r2SCAN+U run on Ba16CuV7F48 in P-1 (remark: the magnetic order is undecided) finished: net moment = 0.1 μB per atom
DFT-HSE06 run on OsPPo in P21/c finished: calculated least direct gap = 1.57 eV, calculated band gap with spin-orbit coupling = 1.18 eV
BEEF-vdW against the same structure relaxed again run on hP16-WB3 in P63/mmc, compare: structure finished: energy in BEEF-vdW above the lower structure in its try's report = 9 meV per atom
DFT-r2SCAN run on Co8Se3S13 in Pm finished: energy of formation = -0.4 eV per atom
r2SCAN+U run on WSi2O6 in Pbcn finished: density = 5.19 g/cm³, energy above competing phases = 76 meV/atom
DFT-r2SCAN run on BAs3N in P1 finished: density = 3.64 g/cm³, energy above competing phases = 32 meV/atom, cohesive energy = 4.44 eV/atom
optB86b-vdW run on Ga3IO8 in P2 finished: energy of formation = -1.3 eV per atom
DFT-r2SCAN run on LiMgInTe3 in Cc finished: shear modulus = 12 GPa, Young's modulus = 31 GPa